First-principles data

formula & case & method & remark & result \\
\hline
hydrogen-covered silicon (001) 2×1 surface & reaction H* + H* → H2(g) (recombinative desorption) at facing atoms of two dimer rows (Si-H and Si-H), 2.36 nm² slab cell & HSE06-D3(BJ)//r2SCAN+rVV10 & r2SCAN+rVV10 missed its lab check on barriers & reaction barrier 2.63 eV; ΔE‡_rev (adsorbed products) 0.34 eV \\
SiH3⁻ formation from V(SiH3)Cl3 by gas-phase DEA with loss of neutral VCl3 & - & ωB97M-V//ωB97X-D3(BJ) & not checked against measurements & thermochemical threshold at 0 K -0.09 eV \\
[Cu(C3H3O4)(H2O)2] dissolved in water & distorted T-shaped, singlet, ligand bound by 1 carboxyl O, protonated at carboxyl O; ligand, in any protonation state: malonate & ωB97M-V/SMD//B3LYP-D4 with no outer waters & - & partial charge on Cu from IAO population analysis 0.73 e; intrinsic atomic orbital charge on the malonate ligand -0.79 e; average IAO charge per water ligand 0.03 e; IAO partial charge of the most positively charged hydrogen atom 0.442 e \\
hydroxylated m-ZrO2(-111) slab carrying 4.5 bridging OH per nm² & reaction [C5H13O2Si]* + HfCl4 → Cl* + [C5H13O2Si]HfCl3* at a full inhibitor layer of trimethoxy(propyl)silane (bound by Si(nPr)(OMe)3 + H* → SiC5H13O2* + CH4O; 2.3 per nm²), lateral cell area: 1.33 nm² & optB88-vdW//r2SCAN+rVV10 & not checked against measurements; from a constrained structure, not a true saddle; the constraint may raise the top & ΔE‡ relative to the separated reactants 0.78 eV; reaction barrier from the adsorbed state 1.23 eV \\